| crystal | system | functional | remark | ¹⁷O QCC (C_Q) [MHz] |
|---|---|---|---|---|
| InGaZnO4 (amorphous, quench rate = 3 K/ps) | O atom (bonded to 3 In and 1 Ga; 3.06 Å from the defect) at an O vacancy (charge +2; the missing O was bonded to 2 In and 1 Zn; nearest metals In at 2.2 Å, Zn at 2.5 Å, Ga at 2.9 Å, In at 3.4 Å and Zn at 3.5 Å) | HSE06 on r²SCAN geometries | such values missed their lab check; a learned potential made the glass | 2.11 |